Calculated properties

When PtNi₃Al₄ (Pm) (+2% strain applied along the [010] axis) is calculated with PBEsol, the mean atomic volume is 13 A^3/atom.

We ran PET-OMat-S (machine-learned potential) on CoSe (P63/mmc) (-2.4% uniaxial strain along [0001]) and found that its lowest Γ-point phonon frequency excluding acoustic modes (imaginary reported as negative) is 70.00 1/cm.